a single Al adatom at an A step (with a square microfacet), with Bi in every second site of its edge, of Al(111)
functional: transition-state theory on RPBE with r²SCAN+rVV10's prefactor
remark: the same calculation in r2SCAN+rVV10 missed its lab check on barriers; the adatom is metastable, as it's lower once it enters or rearranges the surface; the added element's arrangement is assumed
rate per path of hopping along the step's foot (25 °C): 2.8e+09 s⁻¹
rate per path of hopping along the step's foot (100 °C): 1.2e+10 s⁻¹
rate per path of hopping along the step's foot (250 °C): 6.1e+10 s⁻¹
rate per path of hopping along the step's foot (400 °C): 1.5e+11 s⁻¹